Crystal  Symmetry  Functional  Remark  Magnetic moment per atom [μ_B/atom]
Hf9HgSn2  P4/mmm  r2SCAN  -  0.0
La3Ta2N6  I4/mmm  r2SCAN  -  0.0
wurtzite-derived beryllium silicon nitride  -  r²SCAN+rVV10  -  0.0
Ti6SnN3  Cmc21  r2SCAN  -  0.0
Sc2Mg2N  P-3m1  vdW-DF-cx  -  0.0
K2Fe2SiO6  P43  r²SCAN+U  -  0.0
MgHf3N  Pm-3m  r2SCAN  -  0.0
PbY2TiTa2O12  P21  r2SCAN  -  0.0
HoMgPt  P-62m  r2SCAN  4f moments left out  0.0
Ir5BeZn2GaAl  P4mm  r2SCAN  -  0.0
Mg4HgAl2Te8  I-4m2  r²SCAN+rVV10  -  0.0
Hf7SiO16  P-4m2  r2SCAN  -  0.0
TlSrInO4  P21/m  r2SCAN  -  0.0
CsK2YNb2O8  P3m1  r2SCAN  -  0.0
Ta3Co  P4/mmm  r2SCAN  -  0.3
HoPtAl  Pnma  r2SCAN  4f moments left out  0.0